Calculated properties

r2SCAN predicts that orthorhombic GeLiNi<sub>3</sub> (Cmcm) has a real part of the relative permittivity at 633 nm of -6.4 and an Im(ε) at 633 nm of 17.
r2SCAN+rVV10 predicts that monoclinic CuS<sub>3</sub>Ta (P2<sub>1</sub>/m) has an elastic modulus c<sub>11</sub> of 129 GPa, an elastic modulus c<sub>12</sub> of 46.1 GPa, an elastic modulus c<sub>13</sub> of 4.6 GPa, an elastic modulus c<sub>22</sub> of 158 GPa, an elastic modulus c<sub>23</sub> of 14.9 GPa and an elastic modulus c<sub>33</sub> of 44.3 GPa.
r2SCAN gives tetragonal Co<sub>2</sub>Ga<sub>2</sub>Zn (P4/mbm) a ρλ figure of merit along the worst transport axis of 27.7 ×10⁻¹⁶ Ω m² and a transport spin polarization of 79 %.
r2SCAN + SOC predicts that triclinic K<sub>2</sub>S<sub>3</sub>Sn (P-1) has a valence-band spin splitting of 0.00 meV, a VB spin-splitting coefficient α of 0.00 eV Å, a spin-orbit-induced spin splitting in the conduction band of 0.00 meV and a k-linear conduction-band spin-splitting coefficient of 0.00 eV Å.
r2SCAN+rVV10 gives orthorhombic K<sub>2</sub>S<sub>2</sub>TeTi (Cmcm) a bulk modulus B<sub>0</sub> of 27 GPa.
r2SCAN+rVV10 predicts that monoclinic Br<sub>8</sub>CsHfRb<sub>2</sub> (P2/m) has a R(450 nm) of 9 %, a R(550 nm) of 7 %, a R(633 nm) of 8 % and a R(650 nm) of 9 %.
r2SCAN shifted to the HSE06 gap predicts that orthorhombic CuKS<sub>2</sub>Zn (Cmme) has an optical absorption edge at 1 μm⁻¹ (direct transitions only) of 3.55 eV, a theoretical absorption onset energy minus bandgap of 0.23 eV, an optical absorption edge at 10 μm⁻¹ (direct transitions only) of 4.05 eV, an absorption coefficient at 589 nm from direct transitions of 0.00 per μm and an ideal PCE at 0.5 μm absorber thickness (direct transitions only) of 1.2 %.
r2SCAN+U+rVV10 predicts that cubic perovskite Cl<sub>3</sub>CsMn has a shortest Mn–Cl distance of 2.55 Å and a shortest Cs–Cl distance of 3.60 Å.